First-principles data

| crystal | functional | remark | result |
|---|---|---|---|
| an O vacancy holding two H in amorphous InGaZnO4 | HSE06 (relaxed in HSE06) | a learned potential made the glass; not checked against measurements | standard deviation over sites of the reaction energy per H for filling the vacancy from H2 gas, charge state 0 empty and 0 filled, Fermi level at the CBM 0.17 eV; standard deviation over sites of the reaction energy per H for filling the vacancy from H2 gas, charge state +2 empty and 0 filled, Fermi level at the CBM 0.23 eV |
| an O vacancy holding one H in amorphous In-Ga-Zn oxide (In:Ga:Zn = 1:3:2) | DD-PBE0 | a learned potential made the glass; not checked against measurements | standard deviation over sites of the reaction energy per H for filling the vacancy from H2 gas, charge state 0 empty and +1 filled, Fermi level at the CBM 0.51 eV; standard deviation over sites of the reaction energy per H for filling the vacancy from H2 gas, charge state +2 empty and +1 filled, Fermi level at the CBM 0.60 eV |
| an O vacancy holding one H in amorphous In-Ga-Zn oxide (In:Ga:Zn = 3:1:1) | HSE06 hybrid DFT | a learned potential made the glass; not checked against measurements | standard deviation over sites of the reaction energy per H for filling the vacancy from H2 gas, charge state 0 empty and +1 filled, Fermi level at the CBM 0.42 eV; standard deviation over sites of the reaction energy per H for filling the vacancy from H2 gas, charge state +2 empty and +1 filled, Fermi level at the CBM 0.42 eV |
| V_O+2H complex in a-GaZnO (Ga:Zn = 1:2) | DD-PBE0 | a learned potential made the glass; not checked against measurements | standard deviation over sites of the reaction energy per H for filling the vacancy from H2 gas, charge state 0 empty and 0 filled, Fermi level at the CBM 0.25 eV; standard deviation over sites of the reaction energy per H for filling the vacancy from H2 gas, charge state +2 empty and 0 filled, Fermi level at the CBM 0.34 eV |
| H-occupied O vacancy in amorphous In-Zn oxide with In:Zn = 5:1 | HISS | a learned potential made the glass; not checked against measurements | standard deviation over sites of the reaction energy per H for filling the vacancy from H2 gas, charge state +2 empty and +1 filled, Fermi level at the CBM 0.50 eV; standard deviation over sites of the reaction energy per H for filling the vacancy from H2 gas, charge state 0 empty and +1 filled, Fermi level at the CBM 0.67 eV |
| O vacancy filled by one H in amorphous In-Ga-Zn oxide, In:Ga:Zn atomic ratio 4:2:3 | HISS | a learned potential made the glass; not checked against measurements | standard deviation over sites of the reaction energy per H for filling the vacancy from H2 gas, charge state 0 empty and +1 filled, Fermi level at the CBM 0.37 eV; standard deviation over sites of the reaction energy per H for filling the vacancy from H2 gas, charge state +2 empty and +1 filled, Fermi level at the CBM 0.36 eV |
| an O vacancy holding two H in amorphous In-Ga-Zn oxide (In:Ga:Zn = 2:1:2) | HSE06 hybrid DFT | a learned potential made the glass; not checked against measurements | standard deviation over sites of the reaction energy per H for filling the vacancy from H2 gas, charge state 0 empty and 0 filled, Fermi level at the CBM 0.20 eV; standard deviation over sites of the reaction energy per H for filling the vacancy from H2 gas, charge state +2 empty and 0 filled, Fermi level at the CBM 0.30 eV |
| H-occupied O vacancy in amorphous In-Ga oxide with In:Ga = 1:5 | r2SCAN meta-GGA | a learned potential made the glass; not checked against measurements | standard deviation over sites of the reaction energy per H for filling the vacancy from H2 gas, charge state 0 empty and +1 filled, Fermi level at the CBM 0.35 eV; standard deviation over sites of the reaction energy per H for filling the vacancy from H2 gas, charge state +2 empty and +1 filled, Fermi level at the CBM 0.59 eV |
| O vacancy filled by one H in amorphous In-Ga-Zn oxide, In:Ga:Zn atomic ratio 1:1:4 | r2SCAN meta-GGA | a learned potential made the glass; not checked against measurements | standard deviation over sites of the reaction energy per H for filling the vacancy from H2 gas, charge state 0 empty and +1 filled, Fermi level at the CBM 0.20 eV; standard deviation over sites of the reaction energy per H for filling the vacancy from H2 gas, charge state +2 empty and +1 filled, Fermi level at the CBM 0.22 eV |